Calculated properties

| Crystal | System | Theory | Distance from the C atom to its nearest neighbour, S (charge +4) [Å] | Distance from the C atom to its nearest neighbour, S (charge +3) [Å] | Distance from the C atom to its nearest neighbour, S (charge +1) [Å] | Distance from the C atom to its nearest neighbour, S (charge 0) [Å] |
|---|---|---|---|---|---|---|
| hexagonal CdS | point defect Cᵢ | DD-RSH-CAM | 1.71 | 1.75 | 1.58 | 1.66 |